DFT results

We ran r2SCAN meta-GGA on BaTiO3 (Amm2) and found that its Frohlich mass (hole) is 2.0 mₑ and its electron Fröhlich mass is 0.94 mₑ.

When orthorhombic B1 F1 Mg2 O3 (#62) is calculated with r2SCAN meta-GGA, the Frohlich mass (hole) is 12 mₑ and the electron Fröhlich mass is 0.47 mₑ.